Computed values

Crystal  Space group  Case  Theory  Ionization potential [eV]
ordered ZnS<sub>0.8</sub>Te<sub>0.2</sub> (1 0 0) surface  I-4m2, tetragonal  7.9-Å-thick slab  DFT-PBEsol  5.13
MgZnO2  P-6m2  (11-20) surface, 3.5 Å film  DFT (LDA)  5.22